First-principles data

WC run on Sn3Ge4C (11-20) surface (P3m1), thickness t = 6.1 Å finished: computed energy band gap = 0.00 eV
LDA run on Al3AgLa3Ge2 (10-10) surface (P-62m), thickness t = 6.3 Å (remark: doubtful: it includes the strain energy of another functional's geometry) finished: surface energy per unit area = 1.12 J m-2
r2SCAN+D3(BJ)-ATM run on Cu2PdHf2 (100) surface (P4/mbm), thickness t = 6.8 Å finished: computed energy band gap = 0.00 eV
HSE06 run on Ga2PtHf2 (100) surface (C2/m), thickness t = 9.0 Å (remark: doubtful: it includes the strain energy of another functional's geometry) finished: surface energy per unit area = 1.99 J m-2
r2SCAN-L run on Pd2Mo (Cmcm) (remark: doubtful: it includes the strain energy of another functional's geometry) finished: E_form = -0.06 eV per atom
MGGAC run on AlAu (010) surface (Pnma), thickness t = 7.0 Å (remark: doubtful) finished: mean density of states in a window of roughly ±0.2 eV centred on EF = 0.296 states/eV per atom
r2SCAN+SOC run on ZnSr2Ba (110) surface (P4/mmm), thickness t = 8.4 Å (remark: doubtful) finished: mean density of states in a window of roughly ±0.2 eV centred on EF = 1.139 states/eV per atom
r2SCAN+rVV10 run on 1T-PtS2, Ni_{Pt}, 1/9 substitution finished: lattice parameter a = 3.529 Å, cell length c = 5.139 Å, ⟨dNN⟩ (dopant site, 6-fold coordination) = 2.291 Å, change in cell volume per atom = -1.026 %
OFR2 run on Al2Pt9Mg (P4/mmm) finished: mean density of states in a window of roughly ±0.4 eV centred on EF = 0.653 states/eV per atom
r2SCAN run on Ti2NbRu6Al3 (P-3m1), (10-10) surface, 11.1 Å film finished: mean density of states in a window of roughly ±0.2 eV centred on EF = 0.415 states/eV per atom
HSE06 run on H6AlO4I (C2/c), Hg substituting for Al, 1 in 4 finished: computed largest energy gap near the Fermi level = 4.101 eV, computed occupied-unoccupied gap = 0.553 eV, net magnetic moment of the simulation cell (spin only) = 1 Bohr magnetons, maximum atom-resolved spin moment = 0.259 Bohr magnetons
r2SCAN+SOC run on BiGaO3 (Pcca), (001) surface, 19.8 Å film finished: electron affinity (EA) = 2.97 eV
PBEsol run on Sc2SnN (R-3m), (11-20) surface, 4.9 Å film finished: mean density of states in a window of roughly ±0.2 eV centred on EF = 1.001 states/eV per atom
PBEsol run on Mo2Ti (110) surface (I4/mmm), thickness t = 8.8 Å finished: mean density of states in a window of roughly ±0.2 eV centred on EF = 0.950 states/eV per atom
r2SCAN run on SnZnNi6 (P-6m2), Co_{Ni} (site 2 of 2), 1/18 substitution (remark: doubtful) finished: net magnetic moment of the simulation cell (spin only) = 6.139 Bohr magnetons
LAK run on Ru6CaP4 (P-6m2), neutral N_{i}, supercell size: 33 atoms finished: mean density of states in a window of roughly ±0.4 eV centred on EF = 0.492 states/eV per atom